Simulation summary

We ran r2SCAN+rVV10//rev-vdW-DF2 on SiH3Cl(ads) → SiH2Cl(ads) + H(ads) on NbSi2(10-12) (Si termination, Br precoverage 6.5 nm⁻²) (1.53 nm² cell) (remark: the same calculation in rev-vdW-DF2 missed its lab check on clean surfaces' barriers; the surface itself rearranges; the layer rearranges into a higher form than its reference, and a lower one may exist; getting through the layer probably has a higher barrier) and found that its activation barrier relative to the adsorbed reactant is 0.88 eV, its reverse activation barrier from the separately adsorbed products is 0.84 eV and its apparent activation energy relative to the gas-phase reactant is 0.57 eV.

When the reaction CH3CH2CH2C* → CH3CH2CHC* + H* on Rh(100) is calculated with RPBE//rev-vdW-DF2, the activation barrier relative to the adsorbed reactant is 0.63 eV.

We ran optB88-vdW//rev-vdW-DF2 on RuCl2(CO)3* → RuCl2(CO)2* + CO* on Ru(0001) precovered with 11.8 Si atoms/nm² (1.02 nm² cell) (remark: the same calculation in rev-vdW-DF2 missed its lab check on clean surfaces' barriers; the surface itself rearranges; an adsorbed state may be short-lived; it may split as it lands; the layer has a lower arrangement that the search missed; the barrier may be too high, as the path starts above the reactants' lowest state; the layer rearranges into a lower form than its reference) and found that its activation barrier relative to the adsorbed reactant is 1.07 eV.

We ran optB88-vdW//rev-vdW-DF2 on CHCHCCHCO* → CHCHCCH* + CO* on Ir(100) (remark: the same calculation in rev-vdW-DF2 missed its lab check) and found that its activation barrier relative to the adsorbed reactant is 0.36 eV.

When the elementary step SiH3CH3* → CH3* + SiH3* over (Ni,Si)-terminated NiSi(010) indexed with b < a < c is calculated with optB88-vdW//rev-vdW-DF2 (remark: the same calculation in rev-vdW-DF2 missed its lab check), the activation barrier relative to the adsorbed reactant is 1.03 eV and the apparent activation energy relative to the gas-phase reactant is 0.24 eV.

We ran r2SCAN+rVV10//rev-vdW-DF2 on the reaction Si2Cl6* → SiCl2SiCl3* + Cl* on Si-terminated CoSi2(111) precovered with 5.4 CH2CHCH2 per nm² (1.12 nm² cell) (remark: the same calculation in rev-vdW-DF2 missed its lab check on clean surfaces' barriers; the surface itself rearranges; the barrier may be too high, as the path starts above the reactants' lowest state; the layer rearranges into a higher form than its reference, and a lower one may exist; the barrier may be too low, as DFT didn't follow the whole path) and found that its activation barrier relative to the adsorbed reactant is 1.62 eV.

When the surface reaction AlBrI* → AlI* + Br* on aluminum-terminated D023-ZrAl3(110) is calculated with rev-vdW-DF2 (remark: this method missed its lab check), the activation barrier relative to the adsorbed reactant is 0.27 eV.

We ran optB88-vdW//rev-vdW-DF2 on SiClI* dissociation to SiI* + Cl* over Si-terminated HfSi(210) (lattice constants b < c < a) (remark: the same calculation in rev-vdW-DF2 missed its lab check) and found that its activation barrier relative to the adsorbed reactant is 0.08 eV.

We ran r2SCAN+rVV10//rev-vdW-DF2 on the reaction AlH3(N(CH3)3)* → AlH2(N(CH3)3)* + H* on Al/Rh-terminated RhAl(110) precovered with 15.8 Rh per nm² (1.01 nm² cell) (remark: the same calculation in rev-vdW-DF2 missed its lab check on clean surfaces' barriers; an adsorbed state may be short-lived; it may split as it lands) and found that its activation barrier relative to the adsorbed reactant is 0.04 eV.

We ran optB88-vdW//rev-vdW-DF2 on MoF5(ads) → MoF4(ads) + F(ads) on Mo3Si(110) (Si termination, H precoverage 14.8 nm⁻²) (1.35 nm² cell) (remark: the same calculation in rev-vdW-DF2 missed its lab check on clean surfaces' barriers; the layer rearranges into a higher form than its reference, and a lower one may exist; it may split as it lands; further bonds break past the saddle) and found that its activation barrier relative to the adsorbed reactant is 0.46 eV.

We ran rev-vdW-DF2 on AlH(CH3)2* → AlH(CH3)* + CH3* on Al-terminated Al3Ta(110) with 3.6 N(CH3)2 nm⁻² preadsorbed (1.4 nm² cell) (remark: this method missed its lab check on clean surfaces' barriers; the layer rearranges into a higher form than its reference, and a lower one may exist; only an estimate, as no saddle converged) and found that its activation barrier relative to the adsorbed reactant is 0.20 eV and its difference in gas-referenced transition-state energy between the covered and clean surfaces (covered − clean) is 0.37 eV.

We ran optB88-vdW//rev-vdW-DF2 on the reaction CC(O)O* → CO2* + C* on Pt(111) (remark: the same calculation in rev-vdW-DF2 missed its lab check) and found that its activation barrier relative to the adsorbed reactant is 0.43 eV.

We ran RPBE//rev-vdW-DF2 on the reaction Al(CH3)2Cl2* → Al(CH3)Cl2* + CH3* on Al-terminated NiAl(100) (remark: the barrier may be too low, as DFT didn't follow the whole path) and found that its activation barrier relative to the adsorbed reactant is 0.54 eV.

We ran rev-vdW-DF2 on H2* → 2 H* on the (111) facet of NiSi2, Si-terminated and precovered with 7.8 Cl per nm² (1.15 nm² cell) (remark: this method missed its lab check on clean surfaces' barriers; a stray imaginary mode, so a lower structure may lie near; DFT didn't follow the whole path) and found that its activation barrier relative to the adsorbed reactant is 1.12 eV, its reverse activation barrier from the separately adsorbed products is 0.80 eV and its apparent activation energy relative to the gas-phase reactant is 1.08 eV.

When the reaction Ru(acac)2(CO)2* → Ru(CH3C(O)CC(CH3)O)(acac)(CO)2* + H* on Al-terminated RuAl(100) precovered with 2.5 CH3 per nm² (1.61 nm² cell, acac: acetylacetonate) is calculated with RPBE//rev-vdW-DF2 (remark: the barrier may be far too high, as the path may not begin at the reactant's lowest pose), the activation barrier relative to the adsorbed reactant is 1.54 eV.

We ran optB88-vdW//rev-vdW-DF2 on the reaction OH* → H* + O* on Ru/Si-terminated CsCl-type RuSi(110) precovered with 10.3 O per nm² (0.97 nm² cell) (remark: the same calculation in rev-vdW-DF2 missed its lab check on clean surfaces' barriers; the surface itself rearranges; the layer rearranges into a lower form than its reference; the layer has a lower arrangement that the search missed; counts from the reactant's rearranged layer; may include a further rebuilding of the surface; the barrier may be too low, as DFT didn't follow the whole path) and found that its activation barrier relative to the adsorbed reactant is 1.17 eV.